First-principles data

* RbHgZnCl5 (space group C2/c): r2SCAN+rVV10 shortest Zn–Cl distance 2.26 Å, shortest Hg–Cl distance 2.48 Å, shortest Rb–Cl distance 3.20 Å
* RbTlMgF6 (space group Imma): r2SCAN shifted to the HSE06 gap long-wavelength limit of the optical refractive index n∞ 1.46, ion-clamped dielectric constant 2.13, refractive index at a wavelength of 589 nm 1.47, long-wavelength Δn 0.039, optical anisotropy Δn (589 nm) 0.042, νd 50
* Hf2GaSi (space group P21/m): DFT-r2SCAN Bader volume averaged over Hf sites 15.3 Å³, Bader volume averaged over Ga sites 19.4 Å³, Bader volume averaged over Si sites 20.8 Å³
* CaAu2Si2 (space group P4/nmm): DFT-r2SCAN 5d-projected electron count per Au site in the occupied bands 9.6, barycentre of the filled part of the Au 5d band referenced to the Fermi energy -5.74 eV, 3p-projected electron count per Si site in the occupied bands 3.3, barycentre of the filled part of the Si 3p band referenced to the Fermi energy -3.71 eV
* ScInSn2 (space group P4/mmm): DFT-r2SCAN hyperbolic bandwidth 0.00 eV, average interband ε₂ between 800 and 2500 nm 50
* C20H44Li2N4 (space group P-1): r2SCAN+rVV10 C44 5.8 GPa, C55 5.2 GPa, C66 5.6 GPa, C14 -1.4 GPa, C15 1.2 GPa, C16 2.4 GPa
* ScAu2Si (space group Cmcm): DFT-r2SCAN imaginary dielectric function ε2 (interband only) at 0.5 eV 16, imaginary dielectric function ε2 (interband only) at 0.75 eV 14, imaginary dielectric function ε2 (interband only) at 1 eV 16, imaginary dielectric function ε2 (interband only) at 1.25 eV 24, imaginary dielectric function ε2 (interband only) at 1.5 eV 21, imaginary dielectric function ε2 (interband only) at 2 eV 23
* Ru2RhPt6 (space group C2/m): DFT-r2SCAN bulk modulus B0 281 GPa
* GaSn2Bi (space group P4/mmm): r2SCAN+rVV10 R at λ = 450 nm 79 %, R at λ = 550 nm 79 %, R at λ = 633 nm 81 %, R at λ = 650 nm 82 %
* WCo5Ga4 (space group P4/mmm): DFT-r2SCAN ΔEf -0.13 eV per atom
* W7Mo5 (space group C2/m): DFT-r2SCAN C46 0.2 GPa
* RbAgScCl5 (space group C2/c): r2SCAN+rVV10 shifted to the HSE06 gap direct absorption onset at α = 1 μm⁻¹ 4.33 eV, theoretical energy difference ΔE (absorption onset minus band gap) 0.20 eV, direct absorption onset at α = 10 μm⁻¹ 4.70 eV, direct contribution to the absorption coefficient at 589 nm 0.00 per μm, ideal solar cell efficiency for a 0.5 μm thick absorber with direct absorption only 0.0 %